First-principles data

Task: estimate the r²SCAN result for Rb₃NaZn₂F₉ [P3̄m1].
Answer: formation energy from the elements -2.71 eV atom⁻¹